Simulation summary

Compound & Space group & System & Method & Result \\
\hline
trigonal ordered Ta₁.₇₅Nb₀.₂₅N & P3m1 & C incorporated on the N sublattice (site 4 of 4), 1 in 16 & r2SCAN & lattice constant a 3.087 Å; lattice constant c 19.52 Å; mean distance from the doped site to its 6 nearest neighbours 2.167 Å; change in volume per atom 0.187 % \\
HgZn4SeTe4 & Cm & - & HSE06 & calculated smallest direct gap 1.323 eV \\